Calculated properties

According to scalar-relativistic r²SCAN, the gallium–iridium neutral-atom pair in isolation (lowest electronic state found, spin-unrestricted) (remark: spin-contaminated, so the true ground state's may differ) has a number of unpaired electrons (n_α − n_β) at r = 1.5 Å of 0.00. At the scalar-relativistic LDA level, an isolated pair of neutral Rb and Pb atoms (lowest electronic state found, spin-unrestricted) (remark: unlike r2SCAN's) shows a number of unpaired electrons (n_α − n_β) at r = 0.6 Å of 3. At the scalar-relativistic Hartree-Fock level, an isolated pair of neutral Cr and Cs atoms (lowest electronic state found, spin-unrestricted) (remark: unlike r2SCAN's) shows a number of unpaired electrons (n_α − n_β) at r = 1.3 Å of 5, a number of unpaired electrons (n_α − n_β) at r = 1.4 Å of 5, a number of unpaired electrons (n_α − n_β) at r = 1.5 Å of 5 and a number of unpaired electrons (n_α − n_β) at r = 1.6 Å of 5. At the scalar-relativistic Hartree-Fock level, an isolated pair of neutral Nb and Ir atoms (lowest electronic state found, spin-unrestricted) (remark: unlike r2SCAN's) shows a number of unpaired electrons (n_α − n_β) at r = 0.35 Å of 2, a number of unpaired electrons (n_α − n_β) at r = 0.8 Å of 4 and a number of unpaired electrons (n_α − n_β) at r = 1.2 Å of 4. According to scalar-relativistic ωB97M-V, an isolated pair of neutral N and Lu atoms (lowest electronic state found, spin-unrestricted) (remark: unlike r2SCAN's) has a number of unpaired electrons (n_α − n_β) at r = 0.7 Å of 0.00, a number of unpaired electrons (n_α − n_β) at r = 1.3 Å of 0.00 and a number of unpaired electrons (n_α − n_β) at r = 1.4 Å of 0.00. At the scalar-relativistic r²SCAN level, the lithium–strontium neutral-atom pair in isolation (lowest electronic state found, spin-unrestricted) shows a number of unpaired electrons (n_α − n_β) at r = 0.35 Å of 3, a number of unpaired electrons (n_α − n_β) at r = 0.4 Å of 3, a number of unpaired electrons (n_α − n_β) at r = 0.45 Å of 3, a number of unpaired electrons (n_α − n_β) at r = 0.5 Å of 3, a number of unpaired electrons (n_α − n_β) at r = 0.6 Å of 3 and a number of unpaired electrons (n_α − n_β) at r = 0.7 Å of 3. According to scalar-relativistic r²SCAN, the zinc–barium neutral-atom pair in isolation (lowest electronic state found, spin-unrestricted) has a number of unpaired electrons (n_α − n_β) at r = 2.8 Å of 2, a number of unpaired electrons (n_α − n_β) at r = 3 Å of 2 and a number of unpaired electrons (n_α − n_β) at r = 3.25 Å of 2. At the scalar-relativistic r²SCAN level, the silicon–lanthanum neutral-atom pair in isolation (lowest electronic state found, spin-unrestricted) shows a number of unpaired electrons (n_α − n_β) at r = 0.8 Å of 3, a number of unpaired electrons (n_α − n_β) at r = 0.9 Å of 3, a number of unpaired electrons (n_α − n_β) at r = 1 Å of 3, a number of unpaired electrons (n_α − n_β) at r = 1.1 Å of 1, a number of unpaired electrons (n_α − n_β) at r = 1.2 Å of 1 and a number of unpaired electrons (n_α − n_β) at r = 1.3 Å of 1. According to scalar-relativistic PBE0, the chlorine–calcium neutral-atom pair in isolation (lowest electronic state found, spin-unrestricted) (remark: unlike r2SCAN's) has a number of unpaired electrons (n_α − n_β) at r = 1 Å of 1. At the scalar-relativistic r²SCAN level, the zinc–hafnium neutral-atom pair in isolation (lowest electronic state found, spin-unrestricted) shows a number of unpaired electrons (n_α − n_β) at r = 0.9 Å of 4, a number of unpaired electrons (n_α − n_β) at r = 1 Å of 4, a number of unpaired electrons (n_α − n_β) at r = 1.1 Å of 4, a number of unpaired electrons (n_α − n_β) at r = 1.2 Å of 4, a number of unpaired electrons (n_α − n_β) at r = 1.3 Å of 4 and a number of unpaired electrons (n_α − n_β) at r = 1.4 Å of 4. At the scalar-relativistic CCSD(T) level, the lithium–indium neutral-atom pair in isolation (lowest electronic state found, spin-unrestricted) (remark: unlike r2SCAN's) shows a number of unpaired electrons (n_α − n_β) at r = 2.4 Å of 0.00. At the scalar-relativistic LDA level, the selenium–yttrium neutral-atom pair in isolation (lowest electronic state found, spin-unrestricted) (remark: unlike r2SCAN's) shows a number of unpaired electrons (n_α − n_β) at r = 1.4 Å of 1 and a number of unpaired electrons (n_α − n_β) at r = 1.5 Å of 1. At the scalar-relativistic Hartree-Fock level, the hydrogen–niobium neutral-atom pair in isolation (lowest electronic state found, spin-unrestricted) (remark: unlike r2SCAN's) shows a number of unpaired electrons (n_α − n_β) at r = 0.4 Å of 6. According to scalar-relativistic Hartree-Fock, the aluminum–chromium neutral-atom pair in isolation (lowest electronic state found, spin-unrestricted) (remark: unlike r2SCAN's) has a number of unpaired electrons (n_α − n_β) at r = 2 Å of 7, a number of unpaired electrons (n_α − n_β) at r = 2.2 Å of 7 and a number of unpaired electrons (n_α − n_β) at r = 2.4 Å of 7. At the scalar-relativistic r²SCAN level, the iron–germanium neutral-atom pair in isolation (lowest electronic state found, spin-unrestricted) shows a number of unpaired electrons (n_α − n_β) at r = 0.6 Å of 0.00, a number of unpaired electrons (n_α − n_β) at r = 0.7 Å of 0.00, a number of unpaired electrons (n_α − n_β) at r = 0.8 Å of 2, a number of unpaired electrons (n_α − n_β) at r = 0.9 Å of 2, a number of unpaired electrons (n_α − n_β) at r = 1 Å of 2 and a number of unpaired electrons (n_α − n_β) at r = 1.2 Å of 2. At the scalar-relativistic r²SCAN level, the silver–gold neutral-atom pair in isolation (lowest electronic state found, spin-unrestricted) (remark: spin-contaminated, so the true ground state's may differ) shows a number of unpaired electrons (n_α − n_β) at r = 1 Å of 2 and a number of unpaired electrons (n_α − n_β) at r = 1.2 Å of 2. At the scalar-relativistic Hartree-Fock level, the strontium–thallium neutral-atom pair in isolation (lowest electronic state found, spin-unrestricted) (remark: unlike r2SCAN's) shows a number of unpaired electrons (n_α − n_β) at r = 0.4 Å of 5, a number of unpaired electrons (n_α − n_β) at r = 0.6 Å of 3, a number of unpaired electrons (n_α − n_β) at r = 1.2 Å of 3, a number of unpaired electrons (n_α − n_β) at r = 1.3 Å of 3 and a number of unpaired electrons (n_α − n_β) at r = 1.4 Å of 3. According to scalar-relativistic Hartree-Fock, the xenon–lutetium neutral-atom pair in isolation (lowest electronic state found, spin-unrestricted) (remark: unlike r2SCAN's) has a number of unpaired electrons (n_α − n_β) at r = 0.4 Å of 3 and a number of unpaired electrons (n_α − n_β) at r = 1.3 Å of 3. At the scalar-relativistic PBE0 level, the aluminum–silver neutral-atom pair in isolation (lowest electronic state found, spin-unrestricted) (remark: unlike r2SCAN's) shows a number of unpaired electrons (n_α − n_β) at r = 1.4 Å of 0.00. According to scalar-relativistic PBE0, the vanadium–thallium neutral-atom pair in isolation (lowest electronic state found, spin-unrestricted) (remark: unlike r2SCAN's) has a number of unpaired electrons (n_α − n_β) at r = 1.1 Å of 2 and a number of unpaired electrons (n_α − n_β) at r = 1.4 Å of 6. At the scalar-relativistic Hartree-Fock level, the manganese–indium neutral-atom pair in isolation (lowest electronic state found, spin-unrestricted) (remark: unlike r2SCAN's) shows a number of unpaired electrons (n_α − n_β) at r = 2.2 Å of 8. According to scalar-relativistic r²SCAN, the chlorine–strontium neutral-atom pair in isolation (lowest electronic state found, spin-unrestricted) has a number of unpaired electrons (n_α − n_β) at r = 0.5 Å of 1, a number of unpaired electrons (n_α − n_β) at r = 0.6 Å of 1, a number of unpaired electrons (n_α − n_β) at r = 0.7 Å of 1, a number of unpaired electrons (n_α − n_β) at r = 0.8 Å of 1, a number of unpaired electrons (n_α − n_β) at r = 0.9 Å of 1 and a number of unpaired electrons (n_α − n_β) at r = 1 Å of 3. According to scalar-relativistic r²SCAN, the copper–cadmium neutral-atom pair in isolation (lowest electronic state found, spin-unrestricted) has a number of unpaired electrons (n_α − n_β) at r = 0.7 Å of 1, a number of unpaired electrons (n_α − n_β) at r = 0.8 Å of 3, a number of unpaired electrons (n_α − n_β) at r = 0.9 Å of 3, a number of unpaired electrons (n_α − n_β) at r = 1 Å of 3, a number of unpaired electrons (n_α − n_β) at r = 1.1 Å of 1 and a number of unpaired electrons (n_α − n_β) at r = 1.2 Å of 1. According to scalar-relativistic r²SCAN, the neon–hafnium neutral-atom pair in isolation (lowest electronic state found, spin-unrestricted) (remark: spin-contaminated, so the true ground state's may differ) has a number of unpaired electrons (n_α − n_β) at r = 1.5 Å of 0.00 and a number of unpaired electrons (n_α − n_β) at r = 1.6 Å of 0.00.